Simulation summary

Hg0.5Mg0.5S/GaP0.625Sb0.375 on GaAs(110) | HSE06 with spin–orbit coupling (remark: this method failed a lab check: barrier for electrons) | electron barrier from Hg0.5Mg0.5S into GaP0.625Sb0.375: 0.936 eV
Sr3Be2O5 (P2_1/c, #14), mobile holes (h⁺) | r2SCAN with spin–orbit coupling | maximum S²σ/τ at 600 K: 15 ×10¹⁰ W/(m K² s) | maximum S²σ/τ at 900 K: 15 ×10¹⁰ W/(m K² s)
CaIr4In2Sn4 (I-42m, #121) | r2SCAN | principal EFG component Vzz at the Ir site: 11.5 ×10²¹ V/m² | EFG asymmetry (Ir): 0.74
PrInO3 (Pnma), Tm on Pr's site, in the growth that favours it most | r2SCAN with HSE06 band edges (remark: further charges may be stable) | energy of formation for net charge 0 with the electron chemical potential at the VBM: 0.58 eV
TlPu3O9 (Cmmm, #65) | r2SCAN | volume per atom: 17.3 A^3/atom
P-3c1 Mg4Nb2O9(0001) with a P6_3/mmc CuS(0001) overlayer | r2SCAN+rVV10 (remark: this method failed a lab check: work of separation) | ideal work of separation (W_sep): 0.59 J/m²
LiYb2Cl5 (C2/c) | GW (G0W0@r2SCAN) | calculated minimum direct band gap: 3.90 eV | calculated E_gap with SO coupling: 3.34 eV | calculated lowest direct bandgap including spin-orbit interaction: 3.34 eV
Zr3Ir2Zn (Pmma, #51), 193Ir Mössbauer parameters | r2SCAN | electric quadrupole splitting at the iridium nucleus: -3.09 mm/s | principal EFG component Vzz at the Ir site: -18.8 ×10²¹ V/m² | EFG asymmetry (Ir): 0.66
amorphous InGaZnO4, substitutional Mo impurity at the In site (MoIn), averaged over sites | HSE06 (remark: this method missed its lab check; a learned potential made the glass; only 1 of 6 sites gave a value) | vertical defect level above Ev, charge state +2 to +1: 2.94 eV | E_CBM − ε_vert(+2→+1): -0.44 eV | vertical defect level above Ev, charge state -1 to 0: 2.60 eV | E_CBM − ε_vert(-1→0): 0.18 eV
NiMnTeS (R3m, #160) | r2SCAN+rVV10 | square root of the per-axis mean-square displacement (MSD) of Ni at 298 K: 0.109 Å | square root of the per-axis mean-square displacement (MSD) of Mn at 298 K: 0.122 Å | square root of the per-axis mean-square displacement (MSD) of Te at 298 K: 0.110 Å | square root of the per-axis mean-square displacement (MSD) of S at 298 K: 0.116 Å
GaAl2N3 (Cm), interstitial Al, in the growth that favours it most | r2SCAN with HSE06 band edges | energy of formation for net charge +3 with the electron chemical potential at the VBM: -0.12 eV | energy of formation for net charge +2 with the electron chemical potential at the VBM: 2.76 eV | energy of formation for net charge +1 with the electron chemical potential at the VBM: 5.18 eV | energy of formation for net charge -1 with the electron chemical potential at the VBM: 13.80 eV
Hf4Fe3Ru (P4/mmm, #123) | r2SCAN with spin–orbit coupling | magnetocrystalline anisotropy constant: -1.83 MJ/m³ | MCA energy: -0.48 meV per magnetic atom
YIrAsO (P4/nmm, #129), 193Ir Mössbauer parameters | r2SCAN | electric quadrupole splitting at the iridium nucleus: 1.00 mm/s | principal EFG component Vzz at the Ir site: 6.48 ×10²¹ V/m² | EFG asymmetry (Ir): 0.00
P6/mmm SrAg5(11-21) deposited on P3_221 SiO2(10-10) | r2SCAN+rVV10 with HSE06 band edges (remark: this method failed a lab check: a barrier's change between two metals on one substrate) | φBn: 3.01 eV | φBp: 4.86 eV
MnAl3 (Pnma, #62) | r2SCAN | net spin moment: 0.69 μ_B/atom
Ba2PtZrO6 (Fm-3m, #225), Pt antisite on the Zr site (PtZr), at the allowed chemical potentials that minimize its formation energy | r2SCAN with HSE06 band edges (remark: further charges may be stable) | energy of formation for net charge +1 with the electron chemical potential at the VBM: 1.26 eV
Ba2YbTaO6 (R-3, #148) | r2SCAN | convex hull distance ΔE_hull: 0.0 meV atom⁻¹ | cohesive energy: 6.49 eV atom⁻¹ | calculated density: 8.13 g/cm^3 | formation energy with SOC: -3.394 eV atom⁻¹
Ti2O2F3 (Cc, #9) | r2SCAN+U shifted to the HSE06 gap | RI at 589 nm (vibration direction 4° from a): 2.10 | 589 nm index of refraction with vibration direction nearly normal to (001): 2.42
Fe4Pd3Pt (Pmma, #51) | r2SCAN with spin–orbit coupling | magnetocrystalline anisotropy constant: 0.11 MJ/m³ | MCA energy: 0.018 meV per magnetic atom | magnetocrystalline anisotropy field μ₀H_A: 0.18 T | magnetic hardness parameter κ: 0.25 | theoretical (BH)_max: 186 kJ/m³
BaMg2PdGa (P4/mmm, #123) | r2SCAN | principal EFG component Vzz at the Ba site: -0.04 ×10²¹ V/m² | principal EFG component Vzz at the Mg site: -3.78 ×10²¹ V/m² | EFG asymmetry (Mg): 0.24 | Mg NQCC (absolute value): 18.2 MHz | highest zero-field quadrupole resonance frequency of the Mg nuclei: 5.40 MHz
ZnGeO3 ilmenite, Zn vacancy (VZn) | r2SCAN with HSE06 band edges (remark: further charges may be stable) | ZPL position for electron capture by a center of charge -1: 2.87 eV | dFC (electron capture, initial charge state -1): 1.18 eV | ⟨ħω⟩ (e⁻ capture, initial q = -1): 61 meV | Huang–Rhys factor S (lower bound, electron capture, q = -1): 19.4 | classical barrier for electron capture by multiphonon emission at a center of charge -1: 0.61 eV | luminescence peak if a centre of charge -1 captures an electron radiatively: 1.69 eV
DyAu2Si2 (I4/mmm, #139) | r2SCAN | principal EFG component Vzz at the Au site: -12.1 ×10²¹ V/m² | EFG asymmetry (Au): 0.00 | Au NQCC (absolute value): 160 MHz | highest zero-field quadrupole resonance frequency of the Au nuclei: 80.0 MHz | principal EFG component Vzz at the Si site: -0.12 ×10²¹ V/m²
K2LiIrH6 (P-3m1, #164) | r2SCAN | principal EFG component Vzz at the Ir site: 0.79 ×10²¹ V/m² | EFG asymmetry (Ir): 0.00 | Ir NQCC (absolute value): 15.6 MHz | highest zero-field quadrupole resonance frequency of the Ir nuclei: 7.80 MHz
Rb3EuV2O8 (P-3m1) | r2SCAN | mean Bader basin volume V_Bader of Rb: 25.7 Å^3 | mean Bader basin volume V_Bader of Eu: 15.2 Å^3 | mean Bader basin volume V_Bader of V: 7.5 Å^3 | mean Bader basin volume V_Bader of O: 17.8 Å^3
VW2Al (Ama2) | r2SCAN | convex hull distance ΔE_hull: 18 meV atom⁻¹
MnAu2Zn6 (C2/m, #12) | r2SCAN | principal EFG component Vzz at the Au site: -7.08 ×10²¹ V/m² | EFG asymmetry (Au): 0.63
Hf2AuGa2 (P4/mbm, #127), 197Au Mössbauer parameters | r2SCAN | electric quadrupole splitting at the gold nucleus: -0.68 mm/s | principal EFG component Vzz at the Au site: -6.42 ×10²¹ V/m² | EFG asymmetry (Au): 0.00
Sr2Cu2Au (C2/m, #12) | r2SCAN | principal EFG component Vzz at the Au site: 23.3 ×10²¹ V/m² | EFG asymmetry (Au): 0.05 | Au NQCC (absolute value): 308 MHz | highest zero-field quadrupole resonance frequency of the Au nuclei: 154 MHz
C12H9ClMnN8 (P-1) | r2SCAN | critical temperature for antiferromagnetic order: 5.3 K | mean-field estimate of the ordering temperature: 126 K | Weiss constant θ: -108 K | magnon energy bandwidth: 7.1 meV | maximum magnon velocity: 3.9 km/s
SrYCuSe3 (Cmcm, #63) | r2SCAN with spin–orbit coupling | Seebeck coefficient Sc of the undoped material at 600 K: 114 μV K⁻¹ | Seebeck coefficient Sc of the undoped material at 900 K: 43 μV K⁻¹
3R-MoSe2 (R3m), interstitial Mo | HSE06 (remark: further charges may be stable) | ε(+3/+2) − Ev: 0.01 eV | Ec − ε(+3/+2): 1.40 eV | ε(+2/+1) − Ev: 0.54 eV | Ec − ε(+2/+1): 0.87 eV | ε(+1/0) − Ev: 1.09 eV | Ec − ε(+1/0): 0.32 eV
Ti2FeNiIr2Al2 (P-4m2, #115) | r2SCAN with spin–orbit coupling | magnetocrystalline anisotropy constant: 1.65 MJ/m³ | MCA energy: 1.1 meV per magnetic atom